First-principles data

| crystal | symmetry | system | functional | result | observed |
|---|---|---|---|---|---|
| Y<sub>4</sub>ZnN<sub>4</sub>O | P-43m | - | SevenNet-0 (machine-learned potential) | atomic volume 14.7 Å^3/atom | - |
| rutile TiO<sub>2</sub> | P4<sub>2</sub>/mnm | (100) biaxial strain, ε = -1.2% | GLLB-SC | computed lowest direct band-gap energy E<sub>dir</sub> 3.887 eV | unstrained TiO2 (rutile, P42/mnm): smallest direct gap = 3.2 eV |
| Sr<sub>3</sub>MgO<sub>4</sub> (strontium magnesium oxide) | P4/mmm | - | PBEsol | C<sub>33</sub> 183.5 GPa; C<sub>44</sub> 57.30 GPa; Voigt-Reuss-Hill Poisson ratio ν<sub>VRH</sub> 0.236; polycrystalline P-wave velocity 6.106 km/s; aggregate shear-wave velocity V<sub>S</sub> 3.588 km/s; Debye temperature derived from elastic moduli 476.4 K | - |
| ordered RuGe<sub>0.5</sub>Si<sub>0.5</sub> | P2<sub>1</sub> | - | PET-OMat-S (machine-learned potential) | atomic volume 14.0 Å^3/atom | - |
| NbMoCN | P3m1 | (0001) biaxial strain, ε = -2.4% | PBE | atomic volume 10.4 Å^3/atom | - |
| ordered InTe<sub>0.5</sub>Se<sub>0.25</sub>S<sub>0.25</sub> | P3m1 | (0001) biaxial strain, ε = -1.5% | PBE+D3(BJ) | atomic volume 30.5 Å^3/atom | - |
| PdPt2NiSi4 | Pm | at 2 GPa | PBEsol | atomic volume 14.0 Å^3/atom | - |
| In<sub>2</sub>TeO<sub>3</sub> | Pma2 | - | rev-vdW-DF2 | atomic volume 21.4 Å^3/atom | - |